Calculated properties

Calculations on Cd on Ga's site next to Zn on Ga's site in zinc-blende GaP (F-43m) (charge -1, spin 1/2, about Cs symmetry, nucleus: P with 4 Ga at 2.36 to 2.37 Å, 7.55 Å from the atom with the most spin) with DFT-HSE06 (remark: the isotropic part lacks core polarization) yield an isotropic component of the phosphorus-31 hyperfine tensor of 12.5 MHz and a dipolar ³¹P hyperfine coupling T (A∥ = A_iso + 2T) of 11.1 MHz.
With RPBE ΔSCF on r2SCAN+rVV10 geometries, we obtain for a surface Ti atom (bonded to 5 N, and to Cl of the adsorbate; 0.1 Å above the adsorbate-free surface's top heavy atom) beside the adsorbed product of the step BCl3 → BCl2* + Cl* on clean TiN(100) slab (coverage 0.86 per nm²) (remark: its lab check passed, but had no case like this; the product may have lower forms) an EB(Ti 2p3/2) − EB(substrate Ti 2p3/2) of 0.45 eV.
Calculations on (0001)-oriented wurtzite GaN between short-circuited nitrogen-terminated VN(111) electrodes (8 cation planes thick, rock-salt VN strained to fit the film, abrupt single-domain model) with r2SCAN+rVV10 (remark: the same calculation in HSE06 missed its lab check; an electrode reconstructed; sensitive to spin; in GaN, electron barriers came out too high and hole barriers too low) yield an electron Schottky barrier height with polarization pointing away from the interface of 0.81 eV, an electron barrier Φe at the interface with positive bound polarization charge of 1.14 eV, a φBp at the interface where P points from the electrode into the film of 1.51 eV and a Φp (P pointing toward the interface) of 1.19 eV.
Calculations on cleavage on the (100) plane of ScN (Fm-3m) (cut between atomic planes 2.25 Å apart, with Sc and N outermost on both sides) with DFT-r2SCAN (remark: on a k-mesh that may miss the band edges) yield a calculated Eg with the two halves rigidly pulled apart by 0.15 Å of 0.39 eV, a calculated Eg with the two halves rigidly pulled apart by 0.3 Å of 0.37 eV, a calculated Eg with the two halves rigidly pulled apart by 0.45 Å of 0.36 eV, a calculated Eg with the two halves rigidly pulled apart by 0.6 Å of 0.35 eV, a calculated Eg with the two halves rigidly pulled apart by 0.8 Å of 0.34 eV and a calculated Eg with the two halves rigidly pulled apart by 1.05 Å of 0.34 eV.
With PBEsol (partly with r2SCAN force constants) + T-matrix and Boltzmann transport, we obtain for the As_Mg defect in MgO (Fm-3m) (neutral, 1 unpaired electron, 1e20 defects/cm³) (remark: the same calculation in r2SCAN missed its lab check; leaves out scattering by the defect's spin or reorientation) a mean phonon-defect scattering rate at 2 THz (mass perturbation only) of 0.56 ns⁻¹, a mean phonon-defect scattering rate at 3 THz (mass perturbation only) of 4.5 ns⁻¹, a mean phonon-defect scattering rate at 4 THz (mass perturbation only) of 34 ns⁻¹, a mean phonon-defect scattering rate at 6 THz (mass perturbation only) of 140 ns⁻¹, a mean phonon-defect scattering rate at 8 THz (mass perturbation only) of 30 ns⁻¹ and a mean phonon-defect scattering rate at 12 THz (mass perturbation only) of 18 ns⁻¹.
Calculations on the Au_i defect in diamond-cubic Ge (Fd-3m) (charge +1) with r2SCAN + T-matrix (remark: not checked against measurements; rough, as an atom is too loosely held to be harmonic) yield a lowest resonant phonon-scattering frequency, sharp or broad, from the scattering phase shifts of 1.0 THz.
With HSE06 ΔSCF on r2SCAN+rVV10 geometries, we obtain for an O atom (bonded to H and C, and to Hf of the surface; donating an H bond to O) of intact adsorbed EtOH on (001)-oriented monoclinic HfO2 after surface hydroxylation (7.6 × 10¹⁴ OH/cm² in bridging sites) (coverage 0.95 per nm²) (remark: its lab check passed, but had no case like this) an O 1s binding energy (referenced to the vacuum level of the adsorbate-free surface, calibrated to one measured line) of 538.55 eV and an EB(O 1s) − EB(substrate O 1s) of 3.24 eV.
With CCSD(T)//ωB97X-D3(BJ), we obtain for the gas-phase ion-pair formation e⁻ + GaCl2(OiPr) → GaCl2⁻ + OiPr⁺ (rearranged) + e⁻ (remark: not checked against measurements) a thermodynamic energy threshold E_thr at 0 K of 6.50 eV.
Calculations on Si lattice sites left vacant at random in TiSi (Pnma) (3.1 per 100 lattice sites, or 6% of the Si sites, begun with parallel moments, atoms at rest, averaged over directions, two spin channels in parallel) with LDA + Kubo-Greenwood on PBEsol geometries (remark: spin mixing could raise it; may be somewhat high, as the method gives the perfect crystal a resistivity too; the host has few or slow carriers, so it may be off severalfold; relaxed without spin) yield a residual resistivity ρ0 of 141 uOhm cm and a specific residual resistivity of the defects ρ0/c of 45 μΩ cm per % of sites.
Calculations on the gas-phase protolysis CoCl2 + (CH3)2NNH2 → Co(CH3N(CH3)NH)Cl + HCl with collision-limit rate theory on ωB97M-V//ωB97X-D3(BJ) (remark: this method missed its lab check on rates; no saddle was found, and the real rate may be far lower; the pair may be trapped as a complex) yield a log10 k∞ at 100 °C (upper limit, k∞ in cm³ molecule⁻¹ s⁻¹) of -18.2, a log10 k∞ at 200 °C (upper limit, k∞ in cm³ molecule⁻¹ s⁻¹) of -16.3, a log10 k∞ at 300 °C (upper limit, k∞ in cm³ molecule⁻¹ s⁻¹) of -15.0 and a log10 k∞ at 400 °C (upper limit, k∞ in cm³ molecule⁻¹ s⁻¹) of -14.1.
With ωB97X-D3(BJ), we obtain for the ligand redistribution PtF6(g) + SiH2I2(g) → PtF5I(g) + SiH2FI(g) a distance between the Pt and F atoms of the reacting bond in the first reactant of 1.82 Å, a MBO(Pt–F) for the reacting bond in the first reactant of 0.93, a q(Pt) (Hirshfeld, reactant 1) of 1.05 e, a separation between the Si and I atoms of the second reactant's reacting bond of 2.41 Å, a second-reactant Mayer bond order for the Si–I bond that undergoes reaction of 1.18 and a Hirshfeld partial charge on the Si atom of the second reactant of 0.24 e.
With r2SCAN-D4/SMD//B3LYP-D4, we obtain for the aqueous cleavage of the Ti-N bond of Ti(OH)3-NHTi(OH)3 (a cluster model of the oxidised surface of a nitride of Ti) by F⁻ (3 further explicit waters, etchant at 1 mol/L, a path on which the metal first binds the new group) (remark: this method missed its lab check; the change with temperature is unreliable; the metal has fewer neighbors than in many solids, so may react far more easily than its film; the metal may hold too few waters; ωB97M-V's barriers on metals are below measured ones; forms with a further bridge, which can be much lower, were left out) a log10(k_Eyring/s⁻¹) per bond at 80 °C with 1 mol/L etchant of 9.8.
With PBEsol ΔSCF on r2SCAN+rVV10 geometries, we obtain for an N atom (bonded to N, and to 2 Cu of the surface) of intact adsorbed N2O on uncovered (100) face of copper (coverage 0.99 per nm²) (remark: at best metastable, as a reacted form is lower) a N 1s binding energy (referenced to the Fermi level, calibrated to one measured line) of 397.53 eV.
With DFT-PBEsol, we obtain for GB diffusion of Ar in the Σ5 (310)[001] symmetric tilt GB of fcc Rh (remark: the same calculation in r2SCAN missed its lab check; may depend on the cell's width) an activation energy for migration of the Ar interstitial or interstitialcy along [001] of 1.60 eV.
Calculations on the B_Al-Si_Al associate in wurtzite AlN (charge -1, atom: N with 1 Si at 1.68 Å and 2 Al at 1.84 to 1.85 Å, 1.7 Å from the defect) with r2SCAN ΔSCF (remark: such values missed their lab check) yield a change in nitrogen 1s binding energy from its perfect-crystal value of -1.17 eV, an initial-state contribution to the N 1s core-level shift relative to the perfect crystal of -1.18 eV and a screening contribution to the N 1s binding-energy shift with respect to the pristine crystal of 0.01 eV.
Calculations on an isolated F adatom on Pt(111) with DFT-PBEsol (remark: not checked against measurements) yield an Ead, free-atom reference (negative for exothermic adsorption) of -3.217 eV.
Calculations on an O atom (bonded to 1 In and 3 Zn; 2.85 Å from the defect) at an O vacancy holding two H (charge 0; as two H on metals; the missing O was bonded to 4 Zn; nearest metals Zn at 1.9 Å, Zn at 1.9 Å, Zn at 2.3 Å, Zn at 2.4 Å and Zn at 3.1 Å) in a-In-Zn-O (cation ratio In:Zn = 1:5) with LAK on r2SCAN geometries (remark: such values missed their lab check; a learned potential made the glass) yield a nuclear quadrupole coupling constant C_Q of ¹⁷O of 2.78 MHz.
Calculations on an ordered monolayer of the thiol C12H10S (R-SH → RS* + ½ H2, R = biphenyl-4-yl) on clean Ni(111) single-crystal surface with r2SCAN+rVV10 on rev-vdW-DF2 geometries (remark: this kind of calculation missed its lab check) yield a surface coverage that minimizes the energy per molecule (out of 3.21, 3.85 and 4.81) of 3.21 molecules/nm².
Calculations on an O atom (bonded to 4 In at 2.12 to 2.45 Å) in a-In-Zn-O (cation ratio In:Zn = 1:1) (defect-free, quenched sample 5) with DFT-r2SCAN (remark: such values missed their lab check; a learned potential made the glass) yield a nuclear quadrupole coupling constant C_Q of ¹⁷O of -1.54 MHz and an EFG asymmetry parameter η of 0.60.
With ωB97X-D3(BJ), we obtain for the gas-phase ligand exchange Pt(CH3)2(cod) + Al(N(CH3)2)3 → Pt(N(CH3)2)(CH3)(cod) + Al(N(CH3)2)2(CH3) (cod: 1,5-cyclooctadiene) a new Pt–N bond length in the first product of 2.00 Å, a Pt-N Mayer BO (bond formed, product 1) of 0.74, a net atomic charge of Pt in the first product by Hirshfeld partitioning of 0.41 e, a distance between the newly bonded Al and C atoms in the second product of 1.95 Å, a Mayer's bond order for the new aluminum-carbon bond in the second-listed product of 1.10 and a Hirshfeld atomic charge of Al in the second reaction product of 0.57 e.
With r2SCAN on HSE06 geometries, we obtain for the Cd_Ga-Mn_Ga associate in wurtzite GaN (charge +1, spin 1, about Cs symmetry, nucleus: Ga with 4 N at 1.92 to 2.02 Å, 3.19 Å from the atom with the most spin, mean of 2 alike) (remark: the isotropic part lacks core polarization; in a test radical the isotropic part was over 25% off the all-electron value) an isotropic hyperfine parameter a(⁶⁹Ga) of 28.7 MHz and a ⁶⁹Ga anisotropic hyperfine parameter b (A∥ = a + 2b) of 2.19 MHz.
Calculations on the reaction Ni(tmeda)Cl2* → NiCl2* + tmeda* on Al-terminated NiAl(100) (tmeda: tetramethylethylenediamine) with r2SCAN+rVV10//rev-vdW-DF2 (remark: the same calculation in rev-vdW-DF2 missed its lab check; may be bound too weakly, as this method favours another spin; the barrier may be far too high, as the path may not begin at the reactant's lowest pose; it probably has a faster way to split; only an estimate, as no saddle converged) yield an ETS − EIS, with the adsorbed reactant as initial state of 1.28 eV and a transition-state energy referenced to the vapour-phase reactant of -3.57 eV.
With DD-PBE0 on HSE06 geometries, we obtain for the F_O-N_O associate in m-ZrO2 (charge -1, spin 1/2, on the O site with 4 Zr at a mean 2.21 Å and the O site with 3 Zr at a mean 2.09 Å, about C1 symmetry, nucleus: Zr with 7 O at 2.05 to 2.30 Å, 3.3 Å from the atom with the most spin) a Voronoi spin population of the atom of 0.066 electrons.
Calculations on gaseous Ni(OH)(acac) (name: (acetylacetonato)(hydroxo)nickel) with binary-encounter-Bethe (BEB) theory on G0W0 levels//ωB97X-D3(BJ) (remark: not checked against measurements) yield a total electron-impact ionization cross section Q_ion(10 eV) of 0.133 Å², a total electron-impact ionization cross section Q_ion(12 eV) of 0.760 Å², a total electron-impact ionization cross section Q_ion(15 eV) of 2.31 Å², a total electron-impact ionization cross section Q_ion(20 eV) of 6.15 Å², a total electron-impact ionization cross section Q_ion(30 eV) of 12.2 Å² and a total electron-impact ionization cross section Q_ion(50 eV) of 18.1 Å².
Calculations on the band of the symmetric Co-C stretch of CH bonded to two C and Co (one mode per cell) at the reacting site after the step CoCp(CO)2 → Co(C5H5)(CO)* + CO* on uncovered (0001) face of ruthenium (1.0 nm² cell) with rev-vdW-DF2 (remark: not checked against measurements; the product may have lower forms) yield an infrared intensity per cell for polarization perpendicular to the surface of 1.1 km/mol.
With r2SCAN+rVV10, we obtain for the band of the Si-O stretch of OH bonded to Hf and Si (one mode per cell) at the reacting site before the step O-H* + (O)2HfCl2* → (O)3HfCl* + HCl (earlier: HfCl4 binds at O-H and loses Cl as HCl, then the grafted group loses Cl as HCl to another O-H) on amorphous SiO2 with a surface OH density of 4.1 nm⁻² (1.5 nm² cell) (remark: such values missed their lab check in r2SCAN+rVV10; one small patch, and a learned potential made the glass) a harmonic vibrational frequency of 811 cm⁻¹.
Calculations on a Zn atom (bonded to 4 O; 3.81 Å from the defect) at an O vacancy (charge 0; the missing O was bonded to 3 In and 1 Zn; nearest metals Zn at 1.5 Å, In at 2.1 Å, In at 2.1 Å, In at 2.6 Å and In at 3.5 Å) in a-InGaZnO (In:Ga:Zn = 2:1:1) with LAK on r2SCAN geometries (remark: such values missed their lab check; a learned potential made the glass; it may ionize in a larger cell) yield a ⁶⁷Zn C_Q of 21.2 MHz.
With LAK on r2SCAN geometries, we obtain for an In atom (bonded to 5 O; 3.39 Å from the defect) at an O vacancy holding one H (charge +1; as H on metal; the missing O was bonded to 3 In and 1 Zn; nearest metals In at 2.1 Å, In at 2.2 Å, In at 2.6 Å, Zn at 3.3 Å and In at 3.4 Å) in a-In-Zn-O (cation ratio In:Zn = 5:1) (remark: such values missed their lab check, which had only other elements; a learned potential made the glass) a C_Q(¹¹⁵In) of 262 MHz.
With DD-PBE0 on HSE06 geometries, we obtain for the F_O-V_O associate in A-La2O3 (charge -1, spin 1, on the O site with 6 La at a mean 2.73 Å and the O site with 4 La at a mean 2.39 Å, about Cs symmetry, nucleus: F with 6 La at 2.67 to 2.95 Å and 3 O at 2.96 to 3.06 Å, part of the defect, 4.91 Å from the atom with the most spin) a ¹⁹F isotropic hyperfine interaction A_iso of 36.1 MHz, a ¹⁹F axial hyperfine parameter (A∥ − a_iso)/2 of 5.78 MHz and a Voronoi spin population of the atom of 0.038 electrons.
Calculations on interstitial Ni in MgZnSe2 (P-4m2) (an ordered alloy) with DD-RSH-CAM (remark: a lower state may be missing; less sure for a partly filled d or f shell; this method missed its lab check) yield a (+/2+) level relative to the valence band maximum of 1.80 eV and a (+/2+) level's depth below the conduction band minimum of 1.95 eV.
With DFT-r2SCAN, we obtain for the Si-decorated Σ17 [001](530) symmetric tilt GB of bcc-W (interstitial, 3.42 solute atoms per nm²) (remark: the solute changed the boundary's structure) a shortest Si-W contact of 2.44 Å, a q_Bader(Si solute) of -0.47 e and a Δδn (normal expansion, relative to clean GB) of 0.31 Å.
Calculations on a Si atom (bonded to 4 N at 1.70 to 1.78 Å; 3.4 Å from the defect's centre; 3.2 Å into the amorphous Si3N4 from the interface at the N face (000-1) of Al0.25Ga0.75N) at an N vacancy (charge +1; 4.0 Å into the amorphous Si3N4 from the interface at the N face (000-1) of Al0.25Ga0.75N) in a stack of Si3N4/Al0.25Ga0.75N system (polar Al0.25Ga0.75N orientations) with DFT-HSE06 (remark: one small model of the interface) yield a ground-state IAO charge of Si of 1.45 e.